amorphous indium gallium zinc oxide with an atomic ratio of In:Ga:Zn = 1:4:1, In atom (bonded to 5 O; 3.21 Å from the defect) at an O vacancy holding two H (charge +2; as one H on metal and a hydroxyl; the missing O was bonded to 3 Ga; nearest metals Ga at 1.5 Å, Zn at 2.9 Å, Ga at 3.0 Å, Ga at 3.0 Å and Ga at 3.0 Å) / LAK on r2SCAN geometries (remark: such values missed their lab check, which had only other elements; a learned potential made the glass; includes a lasting rearrangement of the glass; the sign means little, as η is near 1) / quadrupole coupling C_Q of ¹¹⁵In 242 MHz